Simulation summary

According to r²SCAN, the (100) surface of RbAu [Pm-3m] (ending in half a plane of Au over Rb) has a surface energy γ of 0.34 J m-2.
At the r²SCAN level, an orthorhombic copper niobate(100) slab (a half-occupied layer of Cu termination above O) shows a surface energy γ of 0.78 J m-2.